{"formula": "dried a-SiO2 with strained, exposed Si atoms and 1.4 free OH groups per nm²", "case": "C atom (in C6H16NSi; bonded to H, N and 2 C; one of 2 alike) of reacted SiH3(NiPr2) (split into C6H16NSi (on O) and H (on Si)), coverage 0.69 per nm²", "xc": "PBEsol ΔSCF on r²SCAN+rVV10 geometries", "remark": "not checked against measurements; one small patch, and a learned potential made the glass; the surface is metastable, as it has a lower form; other products may be lower", "core-level C 1s binding-energy shift (relative to C bonded to H, N and 2 C in gaseous SiH3(NiPr2)) [eV]": -0.16}
{"formula": "bare Ru(0001)", "case": "C atom (bonded to 3 H and C) of intact adsorbed RuCpEt(CO)2, coverage 0.99 per nm²", "xc": "PBEsol ΔSCF on r²SCAN+rVV10 geometries", "remark": "not checked against measurements; at best metastable, as a reacted form is lower; the hole is probably overscreened in this small cell; a charge-transfer final state, so the main line may lie higher", "core-level C 1s binding-energy shift (relative to C bonded to 3 H and C in gaseous RuCpEt(CO)2, after adding the adsorbate-free surface's work function) [eV]": -0.45}
{"formula": "hydrogen-passivated Si(100)-2×1 surface with a single H on every dimer atom", "case": "C atom (in C5H9O2; bonded to 3 H and C; one of 2 alike) of reacted acetylacetone (enol) (turned into C5H9O2 (with H from the slab, on Si)), coverage 0.85 per nm²", "xc": "r²SCAN ΔSCF on r²SCAN+rVV10 geometries", "remark": "not checked against measurements; other products may be lower", "C 1s core-level shift with respect to C bound to 3 H and one C in gas-phase acetylacetone, 1.50 Å from its non-hydrogen neighbour [eV]": -1.66, "initial-state part of the C 1s shift (relative to C bonded to 3 H and C in gaseous Hacac, 1.50 Å from its heavy neighbour) [eV]": -0.16, "final-state (screening) part of the C 1s shift (relative to C bonded to 3 H and C in gaseous Hacac, 1.50 Å from its heavy neighbour) [eV]": -1.50}
{"formula": "OH-terminated m-HfO2(-111) (terminal OH: 2.3 nm⁻², bridging OH: 2.3 nm⁻²)", "case": "C atom (bonded to 3 H and N; one of 4 alike) of intact adsorbed SiMe2(NMe2)2, coverage 0.76 per nm²", "xc": "r²SCAN ΔSCF on r²SCAN+rVV10 geometries", "remark": "not checked against measurements", "C 1s CLS (ref.: C bonded to 3 H and 1 N in BDMADMS gas) [eV]": -0.52, "initial-state C 1s binding-energy shift vs. C bound to 3 H and N in gas-phase bis(dimethylamino)dimethylsilane [eV]": 0.72, "final-state contribution to the C 1s binding-energy shift relative to C bonded to 3 H and N in gas-phase SiMe2(NMe2)2 [eV]": -1.24}
{"formula": "Al2O3(0001) (α phase, clean surface)", "case": "C atom (bonded to H, O and 2 C; one of 4 alike) of intact adsorbed Ti(OiPr)4, coverage 0.73 per nm²", "xc": "r²SCAN ΔSCF on r²SCAN+rVV10 geometries", "remark": "not checked against measurements", "core-level C 1s binding-energy shift (relative to C bonded to H, O and 2 C in gaseous Ti(OiPr)4) [eV]": -0.27, "initial-state part of the C 1s shift (relative to C bonded to H, O and 2 C in gaseous Ti(OiPr)4) [eV]": 0.60, "final-state (screening) part of the C 1s shift (relative to C bonded to H, O and 2 C in gaseous Ti(OiPr)4) [eV]": -0.87}
{"formula": "O(2×1)/Mo(110) with threefold-hollow adsorption at θ_O = 0.5", "case": "C atom (bonded to 2 H, C and Ga; one of 3 alike) of intact adsorbed GaEt3, coverage 0.89 per nm²", "xc": "RPBE ΔSCF on r²SCAN+rVV10 geometries", "remark": "not checked against measurements; at best metastable, as a reacted form is lower", "core-level C 1s binding-energy shift (relative to C bonded to 2 H, C and Ga in gaseous GaEt3, after adding the adsorbate-free surface's work function) [eV]": -1.45}